DFT results

Crystal; Space group; Case; Functional; Remark; Result
Cr5B3 (chromium boride); I4/mcm; cell and coordinates from the r²SCAN meta-GGA; HSE06 + Boltzmann transport with a constant mean free path; the same calculation in r2SCAN missed its lab check; "ordinary Hall effect (OHE) coefficient in a weak a-axis magnetic field at 295 K (negative for electrons) -1.62 ×10⁻¹⁰ m³/C; ordinary Hall resistivity per unit field ρ_H/B at 295 K for weak B along c (negative for electron-like conduction) -2.69 ×10⁻¹⁰ m³/C; direction-averaged ordinary low-field Hall coefficient R_H at 295 K (negative for electrons) -1.97 ×10⁻¹⁰ m³/C"
amorphous phase of In-Ga-Zn-O with 5:1:3 cation stoichiometry; -; "O atom (bonded to 3 In and 1 Ga; to 2 In and 1 Ga without the defect; 2.98 Å from the defect) at an O vacancy (charge 0; the missing O was bonded to 3 In and 1 Ga; nearest metals In at 2.0 Å, In at 2.1 Å, In at 2.3 Å, Ga at 2.6 Å and In at 3.5 Å)"; HSE06 on r2SCAN geometries; "such values missed their lab check; a learned potential made the glass; it may ionize in a larger cell"; nuclear quadrupole coupling constant C_Q of ¹⁷O -3.15 MHz
gas-phase dissociative electron attachment e⁻ + As(vinyl) → As + C2H3⁻; -; -; PBE0-D3(BJ)//ωB97X-D3(BJ); not checked against measurements; thermochemical onset at 0 K 2.39 eV
gas-phase reaction Al(dmap)(CH3)2 → Al(CH3)2 + dmap; -; dmap: 1-dimethylamino-2-propoxide; CCSD(T)//PBE0-D3(BJ); not checked against measurements; molar reaction enthalpy at 298 K 593.2 kJ/mol
an extra Ru atom in fluorosilicate glass (SiOF) with 7% F; -; charge +2, Fermi level at mid-gap, mean over cells' lowest sites; PBEsol on r2SCAN geometries; "not checked against measurements; the glass is a bond-switching model"; "solution energy with respect to elemental bulk Ru 7.79 eV; insertion energy relative to an isolated Ru atom 0.03 eV"
SiHI3 surface species on a TaSi2(10-12) slab with silicon termination; -; -; rev-vdW-DF2; this method missed its lab check; "binding energy to the surface (negative if bound) -0.68 eV; formation energy relative to HI(g), SiH4(g) and H2(g) -2.70 eV"
gas-phase reaction MoCp(CO)2(NO) → Mo(CO)2(NO) + Cp; -; -; CCSD(T)//PBE0-D3(BJ); "not checked against measurements; a large T1 diagnostic; the program warned about an electronic state"; molar reaction enthalpy at 298 K 539.9 kJ/mol
intermetallic YNiAl; P-62m; cell and coordinates from the r²SCAN meta-GGA; HSE06; -; "ρλ along the a axis at constant λ 16.9 ×10⁻¹⁶ Ω m²; ρλ along the c axis at constant λ 7.89 ×10⁻¹⁶ Ω m²; ρλ product (constant mean free path, from the direction-averaged conductivity) 12.2 ×10⁻¹⁶ Ω m²"
hydroxylated m-HfO2(-111) with 2.3 terminal and 2.3 bridging OH groups per nm²; -; band of the O-H stretch of hydrogen-bonded OH bonded to two Hf (2 modes per cell) at the reacting site before the step O-H* + MoO2Cl2 → O-MoO2Cl* + HCl, in-plane cell area of 1.3 nm²; r2SCAN+rVV10; not checked against measurements; surface-normal component of the infrared intensity per cell 75 km/mol
wurtzite AlN with Mg on 12.5% of the cation sites and Zr on 12.5% of the cation sites; -; stress-free, one quasi-random Al36Mg6Zr6N48 cell; PBEsol; the same calculation in r2SCAN+rVV10 missed its lab check; kt2 (electromechanical coupling) 19.7 %
BH3 adsorbed on the clean Ru(0001) surface; -; non-dissociative adsorption, θ = 0.99 nm⁻²; vdW-DF2; "the same calculation in r2SCAN+rVV10 missed its lab check; counts from the monomer, though the vapour can be largely dimers"; ΔE_ads (negative means binding) -1.83 eV
Si; -; tellurium–vacancy pair (Te_Si–Vac_Si), charge -1, spin 1/2, about Cs symmetry, nucleus: Te with 3 Si at 2.62 to 2.64 Å, part of the defect, 3.32 Å from the atom with the most spin; r2SCAN on HSE06 geometries; -; Voronoi spin population of the atom 0.015 electrons
zinc-blende Si0.5Ge0.5; F-43m; native silicon interstitial (Si_i), an ordered alloy, charge +2, Td symmetry, local vibrational mode: the 2nd highest of 2 found about its light atoms, mostly of atoms other than the defect's Si, 3-fold degenerate, in a phonon gap; r²SCAN; "its lab check passed, but had no case like this; further local modes may be missing"; change in harmonic wavenumber when the defect's silicon-28 atom is replaced by silicon-30 -0.5 1/cm
a-In-Ga-O (cation ratio In:Ga = 3:1); -; O atom (bonded to 2 In and 1 Ga at 1.78 to 2.14 Å), quenched sample no. 3, free of defects; LAK on r2SCAN geometries; "such values missed their lab check; a learned potential made the glass"; nuclear quadrupole coupling constant C_Q of ¹⁷O 4.23 MHz
CH3CCH on the Hf/N-terminated (100) surface of HfN; -; -; detailed balance with unit sticking on RPBE//rev-vdW-DF2; "the same calculation in rev-vdW-DF2 missed its lab check on binding energies; the program warned about an electronic state"; "log10 of the thermal desorption rate constant k_des in s⁻¹ at 200 °C 4.4; log10 of the thermal desorption rate constant k_des in s⁻¹ at 300 °C 6.5; log10 of the thermal desorption rate constant k_des in s⁻¹ at 400 °C 8.0"
one substitutional ruthenium atom on the molybdenum sublattice 1.7 Å below the hexagonal MoSi2(10-11) surface terminated by silicon; -; -; rev-vdW-DF2; -; "Ru z-coordinate relative to the top atoms of the clean slab (positive towards vacuum) -1.83 Å; off-center displacement of Ru 0.16 Å; minimum Ru–Si interatomic distance 2.50 Å; Bader charge of the ruthenium atom -0.65 e; maximum atomic displacement d_max in the host 0.12 Å"
the reaction Ir(CH2CHCH2)(CO)3* → Ir(CH2CHCH2)(CO)2* + CO* on Al/Ir-terminated IrAl(110); -; -; RPBE//rev-vdW-DF2; this method puts whole depositions too far uphill; reaction energy at infinite separation of the adsorbed species -1.22 eV
gaseous GaClI2; -; name: chlorodiiodogallium; ωB97X-D3(BJ); -; "mode 1 harmonic frequency (6 modes sorted low to high) 66 1/cm; mode 2 harmonic frequency (6 modes sorted low to high) 99 1/cm; mode 3 harmonic frequency (6 modes sorted low to high) 112 1/cm; mode 4 harmonic frequency (6 modes sorted low to high) 213 1/cm; mode 5 harmonic frequency (6 modes sorted low to high) 321 1/cm; mode 6 harmonic frequency (6 modes sorted low to high) 448 1/cm"
N on O's site in amorphous In-Ga oxide (In:Ga = 1:5); -; at an O site originally bonded to Ga at 1.85 Å, Ga at 1.90 Å, Ga at 1.91 Å; HISS; "a learned potential made the glass; not checked against measurements, and a related check on crystals missed; one site in one model"; "(1+/1-) defect level below the bottom of the conduction band 2.11 eV; (1+/1-) defect level above the top of the valence band 2.16 eV"
gas-phase dissociative electron attachment e⁻ + GeMe3Et → GeMe3⁻ + C2H5; -; -; ωB97M-V//ωB97X-D3(BJ); not checked against measurements; thermochemical onset at 0 K 2.05 eV
bulk ZnO (P63mc) in which boron occupies 6.25% of the zinc positions (impurity density 2.6×10²¹ cm⁻³); -; periodically doped with neutral impurities, r2SCAN cell parameters from before doping, excluding SOC; r²SCAN; "the same calculation in HSE06 missed its lab check; the mass is rough, as the band is strongly mixed"; "optical effective mass of the conduction electrons 0.695 m_0; bare plasma frequency ω_p 2.29 eV"
h-BN-like Ga0.75Sc0.25N with 12.5% Lu substitution on the cation sublattice, layers constrained to be planar; -; 0 GPa, Ga30Sc12Lu6N48 quasirandom supercell, single configuration; PBEsol; not checked against measurements; "lattice constant a 3.488 Å; cell length c 4.587 Å"
amorphous Ga2O3; -; "Ga atom (neighbours O at 1.80, 1.86, 1.87 and 1.87 Å; nearest metal Ga at 2.99 Å; 2.43 Å from the defect) at interstitial H (charge +1; as a hydroxyl; nearest metals Ga at 2.4 Å, Ga at 2.4 Å, Ga at 2.7 Å, Ga at 2.7 Å and Ga at 2.7 Å)"; LAK on r2SCAN geometries; "such values missed their lab check; a learned potential made the glass"; "nuclear quadrupole coupling constant C_Q of ⁷¹Ga 13.4 MHz; asymmetry parameter of the nuclear quadrupole interaction 0.41"
beta-Si3N4 (0001) surface, 6.0 NH2/nm² + 6.0 NH/nm²; -; "reaction N-AlMe2* + NH3 → N-AlMe(NH2)* + CH4 (co-reactant's ligand exchange; following N-H* + AlMe3 → N-AlMe2* + CH4; the grafted Al is bonded to one N and two NH2 of the surface), A = 1.50 nm² per surface cell"; r2SCAN+rVV10; not checked against measurements; "adsorption energy before reaction (negative if bound) -0.41 eV; energy of the separated products relative to the separated reactants -0.89 eV; E_rxn at the most stable site found (separated products vs. separated reactants) -1.29 eV; E(adsorbed products) − E(separated reactants), before desorption -1.03 eV; E_des (product) 0.15 eV"